Relaxed structures from a DFT study of the reaction Bi(CH3)3(g) → Bi(CH3)2* + CH3* (dissociative adsorption; Bi(CH3)2 goes to the Sb atom and CH3 to the Ga atom) at two bonded surface atoms (bare Ga and bare Sb) on clean GaSb(110)

They can include metastable forms and reference structures, such as a clean host or a free molecule. Learned potentials proposed many of the starting structures, and made any amorphous part.

A slab (BiC3Ga30H21Sb30), relaxed in r2SCAN+rVV10 with the first 24 atoms held:
85
Lattice="12.9505 0 0 0 12.2098 0 0 0 30" pbc="T T F"
H 2.158 3.586 6
H 6.475 3.586 6
H 10.792 3.586 6
H 2.158 9.691 6
H 6.475 9.691 6
H 10.792 9.691 6
H 0 0.906 6.122
H 4.317 0.906 6.122
H 8.634 0.906 6.122
H 0 7.011 6.122
H 4.317 7.011 6.122
H 8.634 7.011 6.122
Ga 0 0 7.404
Ga 4.317 0 7.404
Ga 8.634 0 7.404
Sb 2.158 4.579 7.404
Sb 6.475 4.579 7.404
Sb 10.792 4.579 7.404
Ga 0 6.105 7.404
Ga 4.317 6.105 7.404
Ga 8.634 6.105 7.404
Sb 2.158 10.684 7.404
Sb 6.475 10.684 7.404
Sb 10.792 10.684 7.404
Ga 2.157 2.972 9.517
Ga 6.477 2.974 9.523
Ga 10.792 2.974 9.52
Ga 2.161 9.076 9.517
Ga 6.475 9.075 9.515
Ga 10.791 9.076 9.518
Sb 4.318 1.449 9.573
Sb 8.635 1.447 9.576
Sb 12.949 1.447 9.573
Sb 4.318 7.549 9.573
Sb 0 7.553 9.577
Sb 8.634 7.551 9.575
Sb 2.16 4.479 11.702
Sb 6.479 4.48 11.714
Sb 10.794 4.479 11.712
Ga 0.002 6.013 11.709
Ga 4.319 6.009 11.699
Ga 8.635 6.012 11.705
Sb 2.159 10.587 11.704
Sb 6.476 10.582 11.703
Sb 10.787 10.577 11.71
Ga 4.321 12.12 11.703
Ga 8.632 12.117 11.706
Ga 12.944 12.109 11.695
Sb 0.002 1.457 13.835
Sb 4.329 1.48 13.84
Sb 4.314 7.547 13.835
Sb 8.626 1.467 13.851
Ga 2.156 2.999 13.918
Ga 10.792 2.994 13.931
Sb 0.008 7.56 13.865
Sb 8.63 7.561 13.857
Ga 2.174 9.099 13.916
Ga 6.463 9.093 13.917
Ga 10.795 9.094 13.932
Ga 6.48 3.034 13.96
Ga 12.947 5.548 15.541
Ga 8.62 5.566 15.549
Ga 4.339 11.69 15.511
Ga 8.65 11.67 15.521
Ga 12.948 11.674 15.519
Ga 4.297 5.723 15.715
Sb 2.153 4.244 16.255
Sb 6.455 4.298 16.307
Sb 10.782 4.266 16.283
Sb 2.177 10.404 16.254
Sb 6.485 10.38 16.262
Sb 10.802 10.372 16.285
H 1.108 7.647 17.977
Bi 3.865 7.165 18.221
C 1.689 7.251 18.807
H 4.189 9.835 18.996
H 1.365 6.243 19.06
H 4.005 4.662 19.458
C 4.566 8.923 19.45
H 5.653 8.924 19.463
H 1.602 7.91 19.669
C 4.414 5.622 19.768
H 5.498 5.556 19.84
H 4.159 8.783 20.45
H 3.987 5.928 20.722

A slab (BiC3Ga30H21Sb30), relaxed in r2SCAN+rVV10 with the first 24 atoms held:
85
Lattice="12.9505 0 0 0 12.2098 0 0 0 30" pbc="T T F"
H 2.158 3.586 6
H 6.475 3.586 6
H 10.792 3.586 6
H 2.158 9.691 6
H 6.475 9.691 6
H 10.792 9.691 6
H 0 0.906 6.122
H 4.317 0.906 6.122
H 8.634 0.906 6.122
H 0 7.011 6.122
H 4.317 7.011 6.122
H 8.634 7.011 6.122
Ga 0 0 7.404
Ga 4.317 0 7.404
Ga 8.634 0 7.404
Sb 2.158 4.579 7.404
Sb 6.475 4.579 7.404
Sb 10.792 4.579 7.404
Ga 0 6.105 7.404
Ga 4.317 6.105 7.404
Ga 8.634 6.105 7.404
Sb 2.158 10.684 7.404
Sb 6.475 10.684 7.404
Sb 10.792 10.684 7.404
Ga 2.16 2.972 9.517
Ga 6.475 2.974 9.521
Ga 10.79 2.975 9.523
Ga 2.156 9.076 9.517
Ga 6.477 9.076 9.518
Ga 10.793 9.075 9.516
Sb -0.001 1.449 9.573
Sb 4.319 1.447 9.573
Sb 8.633 1.447 9.575
Sb -0.001 7.549 9.573
Sb 4.317 7.553 9.577
Sb 8.634 7.551 9.575
Sb 2.158 4.479 11.701
Sb 6.474 4.479 11.712
Sb 10.789 4.48 11.714
Ga 4.315 6.013 11.709
Ga 8.633 6.013 11.706
Ga 12.949 6.009 11.7
Sb 2.158 10.587 11.704
Sb 6.48 10.577 11.71
Sb 10.792 10.581 11.703
Ga 4.324 12.109 11.695
Ga 8.636 12.117 11.705
Ga 12.946 12.12 11.702
Sb 4.316 1.457 13.834
Sb 12.939 1.48 13.839
Sb 0.004 7.547 13.837
Sb 8.642 1.468 13.85
Ga 2.161 2.999 13.915
Ga 6.475 2.995 13.931
Sb 4.31 7.559 13.865
Sb 8.638 7.561 13.857
Ga 2.145 9.099 13.916
Ga 6.474 9.094 13.932
Ga 10.806 9.094 13.918
Ga 10.788 3.034 13.961
Ga 4.319 5.547 15.542
Ga 4.322 11.675 15.519
Ga 8.621 11.671 15.52
Ga 12.931 11.691 15.512
Ga 8.647 5.566 15.55
Ga 0.021 5.723 15.716
Sb 2.162 4.241 16.254
Sb 6.485 4.267 16.284
Sb 10.812 4.298 16.308
Sb 2.143 10.403 16.253
Sb 6.469 10.374 16.284
Sb 10.785 10.381 16.262
H 3.203 7.653 18.006
Bi 0.449 7.153 18.227
C 2.623 7.223 18.82
H 2.951 6.207 19.034
H 0.188 9.826 19.01
C 12.717 8.925 19.447
H 11.63 8.965 19.43
H 0.24 4.647 19.455
H 2.705 7.849 19.707
C 12.826 5.621 19.775
H 11.742 5.597 19.869
H 0.139 8.766 20.458
H 0.332 5.907 20.721

A slab (BiC3Ga30H21Sb30), relaxed in r2SCAN+rVV10 with the first 24 atoms held:
85
Lattice="12.9505 0 0 0 12.2098 0 0 0 30" pbc="T T F"
H 2.158 3.586 6
H 6.475 3.586 6
H 10.792 3.586 6
H 2.158 9.691 6
H 6.475 9.691 6
H 10.792 9.691 6
H 0 0.906 6.122
H 4.317 0.906 6.122
H 8.634 0.906 6.122
H 0 7.011 6.122
H 4.317 7.011 6.122
H 8.634 7.011 6.122
Ga 0 0 7.404
Ga 4.317 0 7.404
Ga 8.634 0 7.404
Sb 2.158 4.579 7.404
Sb 6.475 4.579 7.404
Sb 10.792 4.579 7.404
Ga 0 6.105 7.404
Ga 4.317 6.105 7.404
Ga 8.634 6.105 7.404
Sb 2.158 10.684 7.404
Sb 6.475 10.684 7.404
Sb 10.792 10.684 7.404
Ga 2.158 2.973 9.52
Ga 6.475 2.972 9.517
Ga 10.791 2.973 9.52
Ga 2.158 9.079 9.52
Ga 6.474 9.079 9.52
Ga 10.792 9.077 9.518
Sb 0 1.447 9.574
Sb 4.316 1.446 9.576
Sb 8.633 1.446 9.575
Sb 0 7.553 9.574
Sb 4.316 7.553 9.572
Sb 8.632 7.554 9.574
Sb 2.158 4.479 11.709
Sb 6.474 4.481 11.702
Sb 10.79 4.484 11.706
Ga 0.001 6.014 11.704
Ga 4.315 6.014 11.698
Ga 8.631 6.015 11.703
Sb 2.159 10.579 11.713
Sb 6.473 10.579 11.714
Sb 10.793 10.58 11.708
Ga 0 12.114 11.701
Ga 4.315 12.115 11.705
Ga 8.634 12.112 11.701
Sb 4.314 1.462 13.848
Sb 8.634 1.463 13.841
Sb 12.945 1.468 13.839
Sb 4.315 7.557 13.846
Ga 2.154 3.003 13.934
Ga 6.476 3.001 13.92
Ga 10.789 3.007 13.927
Sb 0.002 7.565 13.854
Sb 8.633 7.567 13.853
Ga 2.162 9.105 13.942
Ga 6.471 9.103 13.942
Ga 10.793 9.107 13.935
Ga 0.003 5.563 15.533
Ga 8.639 5.564 15.53
Ga 4.316 11.673 15.532
Ga 8.634 11.676 15.522
Ga 12.945 11.681 15.519
Ga 4.316 5.572 15.551
Sb 2.157 4.264 16.289
Sb 6.484 4.259 16.273
Sb 10.794 4.27 16.284
Sb 2.149 10.394 16.284
Sb 6.479 10.388 16.288
Sb 10.791 10.387 16.282
H 4.798 7.541 17.288
H 3.096 7.376 17.823
C 4.128 7.487 18.152
H 4.235 8.419 18.709
H 7.378 6.509 18.777
Bi 4.758 5.782 19.519
C 6.839 6.658 19.713
H 6.747 7.723 19.92
H 7.373 6.163 20.522
H 2.918 6.913 21.333
H 4.404 7.899 21.338
C 4.006 6.886 21.354
H 4.34 6.368 22.252
